We ran r²SCAN ΔSCF on r²SCAN+rVV10 geometries on a surface Ta atom (bonded to H and 10 Ta, and to C and Ga of the adsorbate; 0.1 Å above the adsorbate-free surface's top heavy atom) beside reacted GaEt3 (split into C2H5Ga (on Ta), C2H5 (on Ta), C2H4 (on Ta) and H (on Ta)) on bare Ta(110) surface (adsorbate coverage of 0.81 per nm²) (remark: its lab check passed, but had no case like this; other products may be lower) and found that its Ta 4f7/2 BE (vs. E_F, one-point calibration to experiment) is 22.10 eV, its Ta 4f7/2 CLS relative to the substrate component is 0.54 eV, its initial-state Ta 4f7/2 chemical shift referenced to the substrate signal is 0.51 eV and its final-state term of ΔE_B(Ta 4f7/2) relative to the substrate peak is 0.03 eV.

When a Ta atom (in Cl3H2NTa; bonded to N and 3 Cl, and to N of the surface) of the adsorbed product of the step N-TaCl4* + NH2 → N-TaCl3(NH2)* + Cl (earlier: TaCl5 binds at N-H and loses Cl as HCl) on θ-TaN(0001), with a full layer of NH in the places of the next N (adsorbate coverage of 1.12 per nm²) is calculated with r²SCAN ΔSCF on r²SCAN+rVV10 geometries (remark: its lab check passed, but had no case like this; an idealized termination; the slab is probably too thin, so it may be 0.4 eV off; its calibration, in a metal, may not carry over; the product may have lower forms; less sure for a transition metal in a compound), the Ta 4f7/2 BE (vs. E_F, one-point calibration to experiment) is 24.70 eV.

We ran r²SCAN ΔSCF on r²SCAN+rVV10 geometries on a Ta atom (in a molecule with no bond to the surface; bonded to 4 N) of intact adsorbed Ta(NtBu)(NEt2)3 on NH2- and NH-covered beta-phase Si3N4(0001) (6.0 and 6.0 per nm², respectively) (adsorbate coverage of 0.67 per nm²) (remark: its lab check passed, but had no case like this; its calibration, in a metal, may not carry over; less sure for a transition metal in a compound) and found that its Ta 4f7/2 core-level binding energy (CLBE, from the surface's pre-adsorption vacuum level, aligned to one measured peak) is 28.27 eV.

When a Ta atom (bonded to 5 Cl, and to Ge of the surface) of intact adsorbed TaCl5 on bare Ge(100), with buckled dimers (p(2×2)) (coverage 0.78 per nm²) is calculated with r²SCAN ΔSCF on r²SCAN+rVV10 geometries (remark: its lab check passed, but had no case like this; its calibration, in a metal, may not carry over; less sure, as electrons probably drifted into a level that the hole pulls down; less sure for a transition metal in a compound), the Ta 4f7/2 core-level binding energy (CLBE, from the surface's pre-adsorption vacuum level, aligned to one measured peak) is 30.63 eV.

When a Ta atom (in a molecule with no bond to the surface; bonded to 5 N) of intact adsorbed Ta(NMe2)5 on hydroxyl-terminated α-Al2O3(0001) at a bridging OH coverage of 15.3 nm⁻² (adsorbate coverage of 0.73 per nm²) is calculated with r²SCAN ΔSCF on r²SCAN+rVV10 geometries (remark: its lab check passed, but had no case like this; its calibration, in a metal, may not carry over; less sure for a transition metal in a compound), the Ta 4f7/2 core-level binding energy (CLBE, from the surface's pre-adsorption vacuum level, aligned to one measured peak) is 28.72 eV.